Simulation summary

La2Ru3Fe3Si4 [P2/m], -1% uniaxial strain along [010] by DFT-PBEsol => density of electronic states g(E) within roughly 0.4 eV on either side of the Fermi level 0.847 states/eV per atom, near-E<sub>F</sub> spin polarization -41.92 %, maximum site-projected spin moment 1.361 μB, tension-positive uniaxial stress -1.601 GPa
Sn<sub>2</sub>TiZrS<sub>8</sub>, 2D sheet, both in-plane lattice constants changed by +3% by DFT-PBE => electron effective mass 1.38 m0
cubic BeO [F-43m] by DFT-r2SCAN => theoretical E<sub>g</sub> 7.77 eV [experimental value: BeO (P63mc): band gap 10.5 eV (300 K, average over anisotropy)]
KCaCO3F [P-6m2], -1.2% biaxial strain in the (0001) plane by DFT-PBEsol => minimum optical phonon frequency ω<sub>min</sub> at the Γ point (imaginary modes negative) 122.8 cm⁻¹, orientationally averaged electronic relative permittivity ε<sub>r</sub>,∞ 2.477, n<sub>avg</sub> (long-wavelength limit, mean over directions) 1.574, signed birefringence (n<sub>ε</sub> − n<sub>ω</sub>) -0.132
cubic LiNaSe [F-43m], -1.5% equibiaxial strain in (001) by DFT-PBE => minimum optical phonon frequency ω<sub>min</sub> at the Γ point (imaginary modes negative) 193.3 cm⁻¹, orientationally averaged electronic relative permittivity ε<sub>r</sub>,∞ 4.069
Ruddlesden-Popper Sr2SnO4 [I4/mmm], +1.2% biaxial strain in the (100) plane by DFT-PBEsol => minimum optical phonon frequency ω<sub>min</sub> at the Γ point (imaginary modes negative) 73.32 cm⁻¹
tetragonal AgLiSe [P4/nmm], +2% equibiaxial strain in (001) by PBE+D3(BJ) => strain energy per atom 4.021 meV per atom, average in-plane stress (tensile positive) 1.651 GPa
CSi11 [P3m1] by DFT-PBEsol => bulk modulus B 99 GPa
alpha-CsPbI3 [Pm-3m] by r²SCAN+D3(BJ) => direction-averaged hole mass m<sub>h</sub> (harmonic mean) 0.145 m0
orthorhombic SnSi<sub>5</sub>Ge<sub>6</sub> [Pmm2], -1% [100] uniaxial strain by DFT-HSE06 (remark: doubtful: the step to a band edge, which was taken from another method's bands, may not hold here) => theoretical smallest valence-to-conduction band gap at the same k-point 0.797 eV
PtCoOSe [R3m] by PET-MAD-S 1.6 (machine-learned potential) => Hill shear modulus 64.73 GPa, modulus of elasticity (Hill average) 172.7 GPa, second-order elastic constant C<sub>11</sub> 214.9 GPa, second-order elastic constant C<sub>12</sub> 121.8 GPa, second-order elastic constant C<sub>13</sub> 110.7 GPa, second-order elastic constant C<sub>33</sub> 543.4 GPa
AuSn8Sb [C222], +0.75% biaxial strain in the (010) plane by DFT-PBEsol => length of lattice vector a 6.467 Å, b lattice parameter 11.88 Å, unit-cell parameter c 6.935 Å, mass per unit volume 7.906 g/cc, mean NN distance 2.903 Å